Calculated properties

Formula, Symmetry, System, Method, Electron affinity [eV]
wurtzite MgTe, P63mc, "(11-20) surface, 6.8 Å film", r2SCAN, 2.8
CsLiBr₂(100) surface, "P4/nmm, no. 129", slab thickness = 13.1 Å, PBE+D3, 1.8
GeTe, -, "(11-20) film, about 8 Å thick, with Sn for the outermost Ge", PBE, 3.8
Al₂AsSb(112̄0) surface, "P3m1, no. 156", slab thickness = 10.4 Å, r2SCAN, 3.8